Calculated properties

Crystal  System  Theory  Remark  Smallest ruthenium–fluorine internuclear separation (central atom to ligand) [Å]  Largest Ru–F separation between centre and ligand [Å]  Smallest fluorine–ruthenium–fluorine angle [degrees]  Widest F–Ru–F angle [degrees]
gaseous RuF3⁺  triplet, cation of: ruthenium trifluoride  ωB97X-D3(BJ)  a ground state's spin is unsure  1.741  1.773  114  133